According to r2SCAN+U, K3W4O13 in I4/mmm has a net magnetic moment of 0.00 μB/atom.

According to r2SCAN, Li2FeH7 in Fmm2 has a net magnetic moment of 0.00 μB/atom.

At the r2SCAN level, RbFe3O5 in R32 shows a net magnetic moment of 0.00 μB/atom.

At the HSE06+D3 level, Al4SiP2S in I-42m shows a net magnetic moment of 0.00 μB/atom.

According to r2SCAN, Re5Os3Pd4 in P3m1 has a net magnetic moment of 0.00 μB/atom.

At the r2SCAN level, Mg3Sb2 in P-4m2 shows a net magnetic moment of 0.00 μB/atom.

According to r2SCAN+U, KCr2F6 in P212121 has a net magnetic moment of 0.00 μB/atom.

At the PBE level, Ta4Ir7Si6 in Im-3m shows a net magnetic moment of 0.13 μB/atom.

At the HSE06 level, CsTlF2 in R-3m shows a net magnetic moment of 0.00 μB/atom.

At the r2SCAN+rVV10 level, TlAl2SbO6 in P-3 shows a net magnetic moment of 0.00 μB/atom.

At the r2SCAN level, Rb2PtC2 in P-3m1 shows a net magnetic moment of 0.00 μB/atom.

According to r2SCAN, TlYS2 in P63/mmc has a net magnetic moment of 0.00 μB/atom.

At the r2SCAN+rVV10 level, RbNaCdSe2 in P3m1 shows a net magnetic moment of 0.00 μB/atom.

According to HSE06+D3, PtSBr in C2/m has a net magnetic moment of 0.00 μB/atom.

At the r2SCAN+rVV10 level, paramelaconite (Cu4O3) shows a net magnetic moment of 0.00 μB/atom.

According to PBE, anti-Ruddlesden-Popper Ba4Sb2O in I4/mmm has a net magnetic moment of 0.00 μB/atom.

According to HSE06, SrCuCoF7 in C2/c has a net magnetic moment of 0.00 μB/atom.

According to r2SCAN, Eu3SnN in Pm-3m has a net magnetic moment of 4.01 μB/atom.

According to r2SCAN, KCuF4 in P21/m has a net magnetic moment of 0.33 μB/atom.

At the r2SCAN+U level, Ni2SiO4 in P-3 (remark: the magnetic order is undecided) shows a net magnetic moment of 0.00 μB/atom.

At the r2SCAN level, CoCu2Al2 in I4/mmm shows a net magnetic moment of 0.00 μB/atom.

According to r2SCAN, LaGeBi in Cmcm has a net magnetic moment of 0.00 μB/atom.

At the r2SCAN level, BaSr2TeO6 in I-4 shows a net magnetic moment of 0.00 μB/atom.

At the r2SCAN level, BeBO2F in P21 shows a net magnetic moment of 0.00 μB/atom.

According to PBE, Y2CoAg in Fm-3m has a net magnetic moment of 0.08 μB/atom.

At the optB86b-vdW level, LuOI in P4/nmm shows a net magnetic moment of 0.00 μB/atom.

At the r2SCAN+rVV10 level, MgMnTe2 in Pnnm shows a net magnetic moment of 0.00 μB/atom.

At the r2SCAN level, NiAs-type IrSb shows a net magnetic moment of 0.00 μB/atom.

According to r2SCAN, EuZrN2 in R-3m has a net magnetic moment of 0.00 μB/atom.

At the r2SCAN+rVV10 level, BeP2O4F4 in P41212 shows a net magnetic moment of 0.00 μB/atom.

According to PBEsol, CsAgCl2 in P4/nmm has a net magnetic moment of 0.00 μB/atom.

According to r2SCAN, NbFeBe4 in P-6m2 has a net magnetic moment of 0.00 μB/atom.